Calculated properties

r2SCAN+rVV10 run on Ge5F12 [P21/c] finished: band gap pressure coefficient = -18.3 meV/GPa, calculated hydrostatic deformation potential of the gap (dE_g/dlnV) = 0.36 eV, calculated volume deformation potential of the minimum direct band gap = 0.19 eV, B = 19.9 GPa
r2SCAN run on CaIr2Zn4 [I4/mmm] finished: DOS(EF) (with SOC) = 0.58 per eV per atom, cohesive energy including spin-orbit coupling = 3.30 eV/atom